First-principles data

Crystal & Case & Functional & Remark & r(Ge_attacked···Ge_leaving) [Å] & Ge(attacked)–Cl(molecule) distance [Å] & Cl(molecule)–H(transferred) distance [Å] & Leaving Ge–transferred H separation [Å] \\
\hline
GeSe in non-crystalline form & reaction Ge-Ge + HCl → Ge-Cl + H-Ge of one molecule with one Ge-Ge bond, at one 2.5 Å bond picked as typical, with the attacked Ge bonded to 3 Se and 1 Ge, and the leaving Ge to 4 Ge at angles of 82°, 107° and 112° to the bond, in the product & r2SCAN+rVV10 & a learned potential made the glass & 3.86 & 2.15 & 4.63 & 1.55 \\